vacuum-separated ZrO2 (111) slab containing 6 cation layers and constructed from the monoclinic structure (space group P21/c), bare, defects per 49 Å²: 2 Al on Zr and 1 V_O, dopant position: cation layer 1 (surface) by PBEsol on r²SCAN+rVV10 geometries (remark: not checked against measurements) -> solution energy relative to corundum and monoclinic ZrO2 0.684 eV per Al, change in vacuum-level offset upon doping (face nearer the dopants minus far face) 0.25 eV